crystal & symmetry & case & theory & remark & result \\
\hline
HfTaC2 & R-3m, No. 166 & -3% biaxial (10-10) strain at constant perpendicular cell length & PBEsol & - & density of states within about 0.2 eV of the Fermi level 0.260 states/eV per atom; mean Fermi velocity 7.603 10⁵ m/s; energy relative to the unstrained cell 52.09 meV/atom; mean in-plane stress, positive in tension -25.80 GPa \\
AgCu2Sn4 & C2/m, No. 12 & with the lattice vectors of NiCu2Sn4 & HSE12 & - & density of states within about 0.2 eV of the Fermi level 0.278 states/eV per atom \\
SnHfReS6 & P3m1, No. 156 & - & rMS-RPBEl & - & density of states within about 0.2 eV of the Fermi level 0.270 states/eV per atom; spin polarisation near the Fermi level 51.42 %; largest spin moment on one atom 0.870 μB \\
Pt2ZnGe2 & P-3m1, No. 164 & 8 GPa & rVV10 & - & density of states within about 0.2 eV of the Fermi level 0.413 states/eV per atom \\
Ru6PtPd & Fm-3m, No. 225 & with the lattice vectors of Fe6PtPd & v2-sregTM & - & density of states within about 0.2 eV of the Fermi level 0.907 states/eV per atom \\
CaPdAgSn2 & I-4m2, No. 119 & - & LAK & - & density of states within about 0.2 eV of the Fermi level 0.489 states/eV per atom \\
full-Heusler FeCo2Ga & - & biaxial ε∥ = -0.8%, (001) plane & r2SCAN & - & density of states within about 0.2 eV of the Fermi level 0.373 states/eV per atom; mean Fermi velocity 5.107 10⁵ m/s; spin polarisation near the Fermi level -1.77 %; largest spin moment on one atom 2.908 μB; energy relative to the unstrained cell 1.271 meV/atom; mean in-plane stress, positive in tension -2.048 GPa \\
Y2VCo2 & Immm, No. 71 & with the lattice vectors of Y2TaCo2 & PBEsol & - & density of states within about 0.2 eV of the Fermi level 1.210 states/eV per atom \\
ScAuTe2 & R-3m & - & r2SCAN+SOC & - & density of states within about 0.2 eV of the Fermi level 0.096 states/eV per atom \\
In2Ga2Bi2AsSb & C2 & - & mTASK & - & density of states within about 0.2 eV of the Fermi level 0.015 states/eV per atom \\
Pt5GaAs & P4/mmm, No. 123 & - & PBEsol & - & density of states within about 0.2 eV of the Fermi level 0.162 states/eV per atom; shear modulus (Hill average) 70.12 GPa; Young's modulus (Hill average) 190.7 GPa; elastic constant C11 294.9 GPa; elastic constant C12 203.7 GPa; elastic constant C13 190.8 GPa \\
MoFe4Au & F-43m, No. 216 & - & r2SCAN+SOC & doubtful: the result may owe much to the strain of another method's geometry & density of states within about 0.2 eV of the Fermi level 0.596 states/eV per atom; largest spin moment on one atom 2.284 μB \\
SrMnO3 & R-3c, No. 167 & spin-unpolarized & PBEsol & - & density of states within about 0.2 eV of the Fermi level 1.181 states/eV per atom; energy relative to the ferromagnetic start 722.0 meV per Mn atom \\
VCrB2 & Amm2, No. 38 & - & BLYP & - & density of states within about 0.2 eV of the Fermi level 0.561 states/eV per atom; mean Fermi velocity 3.455 10⁵ m/s \\
Ba2AuAg3Ge4 & P-4m2, No. 115 & 6 GPa & LDA & - & density of states within about 0.2 eV of the Fermi level 0.456 states/eV per atom \\
Y4FeRuCo2 & Pm, No. 6 & biaxial ε∥ = +1.5%, (010) plane & HSE06 & doubtful: the cell isn't fully relaxed & density of states within about 0.2 eV of the Fermi level 0.628 states/eV per atom; spin polarisation near the Fermi level -12.20 %; largest spin moment on one atom 3.058 μB; energy relative to the unstrained cell -2.245 meV/atom; mean in-plane stress, positive in tension 0.716 GPa \\
Fe6Si & R-3m, No. 166 & 5 GPa & PBEsol & - & density of states within about 0.2 eV of the Fermi level 0.872 states/eV per atom; spin polarisation near the Fermi level 44.20 %; largest spin moment on one atom 2.235 μB; magnetocrystalline anisotropy (positive for an easy axis) 0.036 meV/atom; magnetocrystalline anisotropy per volume (positive for an easy axis) 0.545 MJ/m³; orbital moment of the most magnetic element 0.036 μB \\
Mn2Ir2Co2GaSi & P-4m2, No. 115 & - & HISS & - & density of states within about 0.2 eV of the Fermi level 0.331 states/eV per atom; spin polarisation near the Fermi level -16.21 %; largest spin moment on one atom 4.043 μB \\
ZrIrAl & P-62m & - & r2SCAN & - & density of states within about 0.2 eV of the Fermi level 0.542 states/eV per atom \\
ErTeBr & Pmmn, No. 59 & with the lattice vectors of ErSeBr & TASK & - & density of states within about 0.2 eV of the Fermi level 1.343 states/eV per atom; spin polarisation near the Fermi level -92.49 %; largest spin moment on one atom 2.711 μB \\
Ni3Sb2 & Ibam & +2% biaxial strain in the (001) plane & AM05 & - & density of states within about 0.2 eV of the Fermi level 0.455 states/eV per atom \\
Nb2Mo2CN3 & P3m1, No. 156 & 1.5 GPa & r2SCAN & - & density of states within about 0.2 eV of the Fermi level 0.366 states/eV per atom \\
LaCuAuGa2 & I-4m2 & - & r2SCAN+SOC & - & density of states within about 0.2 eV of the Fermi level 0.535 states/eV per atom \\
PbHgS2 & P4/mmm, No. 123 & with the lattice vectors of PbCdS2 & r2SCAN+SOC & - & density of states within about 0.2 eV of the Fermi level 0.212 states/eV per atom; mean Fermi velocity 7.169 10⁵ m/s \\